First-principles data

At the r²SCAN+rVV10 level, rock salt TmSb shows an electronic DOS at the Fermi energy of 0.11 per eV per atom.
According to r²SCAN, CuAg12Au5 (space group C2/m) has an electronic DOS at the Fermi energy of 0.23 per eV per atom.